{"compound": "CsLiWO4", "space_group": "I-4", "method": "DFT (r2SCAN)", "E_f [eV atom⁻¹]": -2.4}
{"compound": "In2Al3P2As3", "space_group": "R3m", "method": "LAK", "remark": "doubtful: it includes the strain energy of another functional's geometry", "E_f [eV atom⁻¹]": -0.5}
{"compound": "ScGe2SbTe5", "space_group": "P3m1", "method": "MACE-MPA-0 (machine-learned potential)", "remark": "doubtful: it includes the strain energy of another functional's geometry", "E_f [eV atom⁻¹]": -0.4}
{"compound": "SnZr2WSe8", "space_group": "P3m1", "method": "DFT (LDA)", "remark": "doubtful: it includes the strain energy of another functional's geometry", "E_f [eV atom⁻¹]": -0.8}
{"compound": "In4BP4As", "space_group": "Imm2", "method": "MACE-MPA-0 (machine-learned potential)", "E_f [eV atom⁻¹]": 0.0}
{"compound": "Zr4MnP", "space_group": "P4/mcc", "method": "DFT-PBE", "E_f [eV atom⁻¹]": -0.5}
{"compound": "TiSiC2", "space_group": "R3m", "method": "PET-OMAD-S (machine-learned potential)", "E_f [eV atom⁻¹]": -0.1}
{"compound": "AsPTe3", "space_group": "C2/m", "method": "PBE+D3(BJ)", "E_f [eV atom⁻¹]": 0.0}